gamma-NaAlO2 by r2SCAN (remark: signs depend on the cell's orientation) → e14 0.04 C m⁻²
Sr3Co2O5Cl2 (Imm2, #44) by r2SCAN+U → Sr-projected mean phonon frequency 131 1/cm, Co-projected mean phonon frequency 235 1/cm, O-projected mean phonon frequency 361 1/cm, Cl-projected mean phonon frequency 164 1/cm
Zn2Mn2Nb2O9 (P-3c1), at 300 K by r2SCAN+U → κ_L 2.1 W/(m·K), isotopically pure lattice thermal conductivity 2.1 W/(m·K), κ_lat (grain size 100 nm) 1.9 W/(m·K), phonon thermal diffusivity 0.73 mm²/s, isochoric heat capacity per unit volume 2.88 MJ/(m³ K), anharmonic phonon line width in % of frequency (heat-capacity-weighted average) 5.0
GdCrTeO6 (P-31c, #163) by r2SCAN+U → total magnetic moment per atom 0.00 Bohr magnetons per atom
kesterite Ag2ZnGeSe4 by r2SCAN → ε_inf 8.37, ε_0 − ε_∞ 2.80, refr. index 2.89, refractive index anisotropy (Δn) 0.004, optical reflectivity at photon energies below E_g 0.236, electronic polarisability 33.7 Å³ per formula unit
Al2TeS2 (I41md, #109), n-type carriers by HSE06 + SOC → largest ratio of power factor to scattering time at room temperature 20 ×10¹⁰ W/(m K² s), largest ratio of power factor to scattering time at 600 K 42 ×10¹⁰ W/(m K² s), largest ratio of power factor to scattering time at 900 K 54 ×10¹⁰ W/(m K² s)
half-Heusler NbCoSn by r2SCAN + SOC (remark: The undoped crystal's own electrons and holes change the coefficient by 10 μV/K or more up to 10¹⁹ per cm³ at 900 K, and the second set's often at heavier doping and lower temperature too. Those values hang on the gap, and on giving electrons and holes the same relaxation time. HSE06 gives these bands a gap of 1.41 eV) → intrinsic S at T = 600 K (DOS scattering model) -433 uV/K, intrinsic S at T = 900 K (DOS scattering model) -339 uV/K
Ni2VAl (Fm-3m, #225) by r2SCAN → square root of the per-axis mean-square displacement (MSD) of Ni at 298 K 0.116 Å, square root of the per-axis mean-square displacement (MSD) of V at 298 K 0.073 Å, square root of the per-axis mean-square displacement (MSD) of Al at 298 K 0.087 Å